According to N12, Cu2HgSnS3Se (space group #8) has a calculated HOMO-LUMO gap of 0.044 eV.